{"formula": "indium-doped wurtzite GaN (8.33% of cation sites)", "case": "(0001) film, biaxial strain ε = +2%, one quasi-random cation arrangement in a Ga44In4N48 cell", "xc": "DFT (LDA)", "remark": "not checked against measurements", "ε⊥(0) relative to c at fixed strain": 10.68, "static relative permittivity εr along c at constant strain": 11.36}